## NiAuZn3 (P21/m)
r2SCAN results
DOS at E_F: 0.28 per eV per atom

## ErRh2B2C (I4/mmm)
r2SCAN results
DOS at E_F: 0.33 per eV per atom